First-principles data

the reaction Ru(EtCp)(dmpd)* → Ru(dmpd)* + (EtCp)* on Ru(10-15) precovered with 5.9 O per nm², 1.69 nm² cell, dmpd: 2,4-dimethylpentadienyl; optB88-vdW//rev-vdW-DF2 (remark: the same calculation in rev-vdW-DF2 missed its lab check on clean surfaces' barriers; the barrier may be far too high, as the path may not begin at the reactant's lowest pose; the layer rearranges into a higher form than its reference, and a lower one may exist; the search may have missed a lower arrangement of the layer); transition-state energy referenced to the vapor-phase reactant -1.01 eV
the reaction Mo(PhEt)2* → Mo(cyclo[C(CHCH3)CHCHCHCHCH])(PhEt)* + H* on Mo(321) precovered with 5.4 CO per nm², 1.67 nm² cell, PhEt: ethylbenzene; RPBE//rev-vdW-DF2 (remark: the barrier may be too low, as DFT didn't follow the whole path); transition-state energy referenced to the vapor-phase reactant 0.10 eV; transition-state energy relative to that on the clean surface, both referenced to the gas phase 2.22 eV